Simulation summary

| compound | system | method | remark | result |
|---|---|---|---|---|
| MoOF4(ads) → MoF4(ads) + O(ads) on Mo(110) at a F precoverage of 10.7 nm⁻² | A = 1.12 nm² | RPBE//rev-vdW-DF2 | the layer rearranges into a higher form than its reference, and a lower one may exist; an adsorbed state may be short-lived; the layer has a lower arrangement that the search missed; the barrier may be far too high, as the top wasn't joined to the reactant; no saddle, as the path falls straight to the products | barrier along the proposed path, relative to the adsorbed reactant 0.52 eV |
| the reaction Ru(PhEt)(chd)* → Ru(PhEt)* + chd* on Ru(10-15) precovered with 11.8 H per nm² | 1.69 nm² cell, PhEt: ethylbenzene, chd: 1,3-cyclohexadiene | optB88-vdW//rev-vdW-DF2 | the same calculation in rev-vdW-DF2 missed its lab check on clean surfaces' barriers; an adsorbate's ring lies on the surface, and has nearly left its metal; the barrier may be far too high, as the top wasn't joined to the reactant; no saddle, as the path falls straight to the products | barrier along the proposed path, relative to the adsorbed reactant 0.65 eV |
| reaction Mo((CH3)3CN)2(N(CH3)2)2* → Mo((CH3)3CN)(N(CH3)2)2* + (CH3)3CN* on Si-terminated tetragonal MoSi2(112) precovered with 4.8 CH3 per nm² | A = 1.65 nm² | rev-vdW-DF2 | this method missed its lab check on clean surfaces' barriers; the surface itself rearranges; the layer rearranges into a higher form than its reference, and a lower one may exist; getting through the layer probably has a higher barrier; no saddle, and the path may rise further | barrier along the proposed path, relative to the adsorbed reactant 3.44 eV; maximum energy along the proposed reaction path, relative to the gas-phase reactant 2.86 eV |